Simulation summary

Task: estimate the RPBE on r2SCAN geometries result for diffusion of interstitial Rh in Nb (niobium metal) (Im$\bar{3}$m) (remark: the same calculation in r2SCAN missed its lab check).
Answer: height of the highest saddle point above the substitutional configuration of the diffusing atom 3.37 eV

Task: estimate the HSE06 ΔSCF on r2SCAN geometries result for a Zn atom (neighbours O at 1.91, 2.02, 2.06, 2.17 and 2.30 Å; nearest metal In at 3.16 Å) in amorphous InGaZnO_x (In/Ga/Zn molar ratio 10/1/1) (undefected host, quenched structure no. 5) (remark: not checked against measurements; a learned potential made the glass).
Answer: Zn 2p binding energy relative to the average for zinc in the defect-free film -0.24 eV

Task: estimate the r2SCAN on HSE06 geometries result for a Ti–F defect pair (Ti$_{\mathrm{Zr}}$–F$_{\mathrm{O}}$) in monoclinic zirconium dioxide (P2$_{1}$/c) (-1 charge state, total spin 1, O site with 3 bonds to Zr averaging 2.09 Å, approximate point group C1).
Answer: net spin magnetization summed over all F sites 0.02 electrons, net spin magnetization summed over all O sites 0.26 electrons, net spin magnetization summed over all Ti sites 1.48 electrons and net spin magnetization summed over all Zr sites 0.23 electrons

Task: estimate the binary-encounter-Bethe (BEB) theory on Hartree-Fock orbitals with an ωB97M-V threshold result for gaseous ScI2 (name: scandium diiodide) (remark: not checked against measurements; its ionization threshold is unsure).
Answer: k$_{iz}$ (Maxwellian, T$_{e}$ = 2 eV) 9.9e-16 m³/s, k$_{iz}$ (Maxwellian, T$_{e}$ = 3 eV) 6.7e-15 m³/s, k$_{iz}$ (Maxwellian, T$_{e}$ = 5 eV) 3.5e-14 m³/s and k$_{iz}$ (Maxwellian, T$_{e}$ = 10 eV) 1.4e-13 m³/s

Task: estimate the HSE result for interstitial O in HfZrO4 (Pc) (net spin 0 μB at charge +2 and 1 μB at charge +1, in a metastable form at charge +2) (remark: one charge is never the lowest (negative U); such energies were too low in their lab check).
Answer: vertical PL energy, conduction band electron captured by the defect at q = +2 0.95 eV

Q: What does HSE give for the O interstitial in As1 Ge1 Se1 (Pnna) (μ$_{i}$ = μ$_{i}$(pure element) for every species) (remark: a lower state may be missing; the guest may have taken a host atom's site; not checked against measurements)?
A: The defect formation energy of the +2 charge state for E$_{F}$ at the valence band edge is -1.62 eV.

Q: What does one-shot HSE06 on r2SCAN+rVV10 orbitals and geometries give for an isolated slab with 6 metal-atom layers built from bulk ferroelectric Pca21 HfO$_{2}$ in the (100) orientation (c-axis polarization, clean 1×2 cell, 1 substitutional La on Hf and 1 substitutional F on O per 51 Å² cell, dopants in the second layer of cations) (remark: not checked against measurements)?
A: The energy of solution of La from hexagonal La$_{2}$O$_{3}$ and HF, releasing monoclinic HfO$_{2}$ and H$_{2}$O is -0.337 eV per La.

Task: estimate the r2SCAN+rVV10 result for the reaction Sb(CH3)3(g) → Sb(CH3)2* + CH3* (dissociative adsorption; Sb(CH3)2 goes to the P atom and CH3 to the Ga atom) at two bonded surface atoms (bare Ga and bare P) on clean (110) GaP (A$_{cell}$ = 1.25 nm²).
Answer: zero-point energy correction to the activation barrier from the adsorbed state -0.05 eV, zero-point energy correction to the transition-state energy relative to the separated reactants -0.02 eV, zero-point vibrational energy (ZPVE) correction to the adsorption energy prior to reaction 0.03 eV and ZPVE correction to the reaction energy from separated reactants to the product 0.01 eV

Task: estimate the r2SCAN with half a core hole result for an O atom (neighbours Zn at 2.01 Å (which has 5 O), In at 2.15 Å (5 O), In at 2.22 Å (6 O), In at 2.24 Å (5 O)) in amorphous InGaZnO_x (In/Ga/Zn molar ratio 4/2/3) (non-defective cell, melt-quench realization 5, spectrum broadened by 1 eV, photon energies calibrated using the experimental ZnO peak) (remark: not checked against measurements; a learned potential made the glass).
Answer: O K-edge XAS peak cross-section (1st of 3 peaks) 1.19 Mb, maximum cross-section σ$_{max}$ of O K-edge absorption peak 2 of 3 0.69 Mb and σ$_{peak}$ (O K-edge XAS, peak 3 of 3) 0.65 Mb

Task: estimate the r2SCAN ΔSCF on r2SCAN+rVV10 geometries result for a surface O atom (bonded to Si, and to Al of the adsorbate; 0.3 Å below the adsorbate-free surface's top heavy atom) beside the adsorbed product of the step O-AlMe2* + N2H4 → O-AlMe(NHNH2)* + CH4 (earlier: AlMe3 monomer binds at O-H and loses Me as CH4) on SiO$_{2}$(101) (α-cristobalite, single SiOH: 4.9 nm⁻²) (adsorbate coverage of 0.61 per nm²) (remark: its lab check passed, but had no case like this; the product may have lower forms).
Answer: BE(O 1s) relative to E$_{vac}$ of the surface prior to adsorption (single-line experimental calibration) 536.84 eV, ΔE$_{B}$(O 1s) relative to the substrate line -1.13 eV, initial-state contribution to the O 1s core-level shift relative to the substrate peak -1.03 eV and final-state relaxation term in BE(O 1s) − BE(substrate O 1s) -0.10 eV

Task: estimate the HSE06 (partly with r2SCAN force constants) + T-matrix and Boltzmann transport result for Ni on a lattice site in C (carbon) (Fd$\bar{3}$m) (q = +2, no scattering by free electrons or holes) (remark: the same calculation in r2SCAN missed its lab check on dopants that give free carriers; from a small supercell, whose images affect the defect strongly).
Answer: defect concentration giving Δκ$_{L}$/κ$_{L}$,0 = −10% at 300 K 1.6e+18 per cm³ and defect concentration giving Δκ$_{L}$/κ$_{L}$,0 = −50% at 300 K 2.4e+19 per cm³

Q: What does optB88-vdW//rev-vdW-DF2 give for the reaction Ir(EtCp)(chd)* → Ir(EtCp)* + chd* on Ir(100) (chd: 1,3-cyclohexadiene) (remark: the same calculation in rev-vdW-DF2 missed its lab check; a much lower path may exist; DFT didn't follow the whole path)?
A: The transition-state energy referenced to the vapour-phase reactant is 0.93 eV.

Task: estimate the TASK on r2SCAN+rVV10 geometries result for an orthorhombic (Pca2_1) Hf$_{0.5}$Zr$_{0.5}$O$_{2}$(001) ferroelectric capacitor with O-terminated RuO$_{2}$(100) electrodes at zero bias (10 cation planes thick, ordered alloy, rutile RuO2 strained to fit the film, abrupt single-domain model, polarization counted from cubic fluorite) (remark: the same calculation in r2SCAN+rVV10 missed its lab check; sensitive to spin; includes any change in the interface's bonding).
Answer: ΔΦ$_{B}$ for electrons (P away from electrode − P toward electrode) 1.78 eV

Task: estimate the r2SCAN ΔSCF on r2SCAN+rVV10 geometries result for a C atom (in C4H10Al; bonded to 3 H and C; C-C 1.54 Å) of reacted AlEt3 (split into C4H10Al (on Al and N) and C2H5 (on Al)) on pristine AlN(10$\bar{1}$0) (adsorbate coverage of 1.08 per nm²) (remark: not checked against measurements; other products may be lower).
Answer: C 1s CLS (zero at C attached to 3 H and C in gas-phase AlEt3) 0.02 eV, initial-state part of the C 1s binding-energy shift relative to C bonded to 3 H and C in gas-phase AlEt3 1.58 eV and final-state (screening) contribution to the C 1s binding-energy shift relative to C bonded to 3 H and C in gaseous AlEt3 -1.56 eV

Q: What does r2SCAN+rVV10 give for a loss peak (mostly the bend of OH bonded to three Al) in the infrared difference spectrum (after less before, reacting groups only, field normal to the surface, 20 cm-1 line width) of the step O-H* + HfCl4 → O-HfCl3* + HCl on amorphous Al$_{2}$O$_{3}$ surface model (OH coverage = 7.2 nm⁻²) (1.1 nm² per periodic cell) (remark: such values missed their lab check in r2SCAN+rVV10; one small patch, and a learned potential made the glass; other bonds also changed, which the equation doesn't show; the product may have lower forms)?
A: The vibrational frequency in the harmonic approximation is 1132 cm^-1.

Task: estimate the ωB97M-V/C-PCM//B3LYP-D4 result for the cleavage of the Si–O bond by aqueous F⁻ in the Si(OSiH$_{3}$)(OH)$_{2}$-OSiH$_{3}$ cluster model of SiO$_{2}$ (6 additional explicit water molecules, 1 M etchant, associative mechanism) (remark: this method missed its lab check).
Answer: Gibbs free energy of activation ΔG‡ at 25 °C for the greatest climb from the reactants or any previously reached minimum 53.3 kJ mol⁻¹ and decadic logarithm of the Eyring–Polanyi rate per bond in s⁻¹ at 25 °C with etchant at 1 mol dm⁻³ 3.5